Simulation summary

MnFe3Pd2Ni2 (space group P4mm) by PET-OMat-S (machine-learned potential) → shear modulus (Hill average) 72.34 GPa, Young's modulus (Hill average) 178.2 GPa, elastic constant C11 224.6 GPa, elastic constant C12 12.77 GPa, elastic constant C13 86.06 GPa, elastic constant C33 182.7 GPa
orthorhombic Hf1 Si4 W1 (space group F222) by PET-MAD-S 1.6 (machine-learned potential) → shear modulus (Hill average) 113.9 GPa, Young's modulus (Hill average) 275.1 GPa